Formula & Space group & Theory & Remark & Result & experiment \\
\hline
TlTh$_2$Te$_6$ & Immm, #71 & PBEsol, harmonic & - & softest optical mode frequency at q = 0 in GGA-PBEsol (negative if unstable) 26 cm⁻¹; highest Γ-point phonon frequency without LO-TO splitting (PBEsol) 158 cm⁻¹; lowest phonon frequency at cell-doubling q-points (PBEsol, negative if imaginary) 9 cm⁻¹; GGA-PBEsol frequency of the leading phonon instability (negative, 0 if absent) 0 cm⁻¹; maximum phonon frequency (PBEsol) 160 cm⁻¹; mean vibrational frequency calculated with the PBEsol functional 89 cm⁻¹ & - \\
InSiI$_5$ & P2/c, #13 & r²SCAN+rVV10 & - & mass density 3.77 g cm⁻³; formation energy with respect to competing phases 52 meV atom⁻¹; atomisation energy per atom 2.55 eV per atom & - \\
Hf$_2$Zr$_3$Sn$_2$Sb$_2$ & Cmcm, #63 & r²SCAN+rVV10 & - & cell volume per atom 22 Å³ per atom & - \\
SrIn$_2$As$_2$ & P6$_3$/mmc, #194 & PBE & - & ΔE$_f$ -0.6 eV per atom & - \\
Tl2MoCl6 & I4/mmm & r²SCAN+U & - & ΔE$_f$ -1.2 eV per atom & - \\
BaPdSi$_2$ & P4/nmm, #129 & r²SCAN & - & ΔE$_f$ -0.3 eV per atom & - \\
ThCo$_4$P$_3$ & P4/mmm, #123 & PBE & - & mass density 8.38 g cm⁻³; formation energy with respect to competing phases 55 meV atom⁻¹; atomisation energy per atom 5.43 eV per atom; electronic density of states at the Fermi level N(E$_F$) 0.75 per eV per atom & - \\
Si5P4H10 & P1 & r²SCAN & - & cell volume per atom 18 Å³ per atom & - \\
Mg2NiF6 & P-31m & r²SCAN+U & - & largest atomic magnetic moment 1.78 μ_B; J$_s$ 0.00 T; energetic preference for ferromagnetism over the lowest-lying alternative ordering 0.0 meV per magnetic atom & - \\
Ti$_2$AgCd & P4/mmm, #123 & optB86b-vdW & the magnetic order is undecided & net magnetic moment μ 0.1 Bohr magnetons per atom & - \\
Ba2LuNbO6 & Fm-3m & DD-r²SCANH with spin-orbit coupling & - & calculated VBM–CBM gap 5.3 eV & - \\
IrSbTe & Pca2$_1$, #29 & HSE06 & - & calculated VBM–CBM gap 1.1 eV & - \\
cubic In1 Li2 Nd1 & Fm$\bar{3}$m & r²SCAN & - & elastic shear modulus 33.2 GPa; elastic modulus (E) 79 GPa & - \\
SrLaMgAg & F-43m & r²SCAN & - & net magnetic moment μ 0.0 Bohr magnetons per atom & - \\
CsNbN$_2$ & Fd$\bar{3}$m, #227 & HSE06 & - & calculated VBM–CBM gap 2.6 eV & - \\
CeB$_6$ & Pm$\bar{3}$m, #221 & PBE & - & elastic shear modulus 119 GPa; elastic modulus (E) 289 GPa & - \\
MoOs3 & P63/mmc & r²SCAN & - & net magnetic moment μ 0.0 Bohr magnetons per atom & - \\
Cs$_7$Sm$_2$Zn$_7$ & P$\bar{3}$m1, #164 & r²SCAN & - & mass density 2.93 g cm⁻³; formation energy with respect to competing phases 140 meV atom⁻¹; electronic density of states at the Fermi level N(E$_F$) 0.94 per eV per atom & - \\
CuMo2Cl7 & P21/m & r²SCAN & - & largest atomic magnetic moment 1.76 μ_B; J$_s$ 0.00 T; energetic preference for ferromagnetism over the lowest-lying alternative ordering -555 meV per magnetic atom & - \\
Zr$_6$RuCdZn & P$\bar{6}$, #174 & r²SCAN & - & cell volume per atom 21 Å³ per atom & - \\
Ti4Ta5C8F2 & P3m1 & r²SCAN+rVV10 & - & net magnetic moment μ 0.0 Bohr magnetons per atom & - \\
Cs3AuC4 & Pmmm & HSE06 & - & calculated VBM–CBM gap 3.1 eV & - \\
Mn$_3$GeN & Cmcm, #63 & PBE & - & largest atomic magnetic moment 2.04 μ_B; J$_s$ 0.00 T; Fermi-level spin polarization magnitude 0.0 %; energetic preference for ferromagnetism over the lowest-lying alternative ordering -21 meV per magnetic atom & Mn3GeN (T4 tetragonal, I4/mcm): saturation moment per atom = 0.158 μB (approximate, extrapolated to 0 K and infinite field) \\
CsK$_2$Bi & P6$_3$mc, #186 & r²SCAN+rVV10 & - & mass density 3.61 g cm⁻³; formation energy with respect to competing phases 48 meV atom⁻¹; atomisation energy per atom 1.80 eV per atom & - \\